DFT results

Co2Pt3Ni2 [I4mm] / DFT (r2SCAN) (remark: doubtful) / electronic DOS in a window of about ±0.2 eV centered on the Fermi energy 0.920 states/eV per atom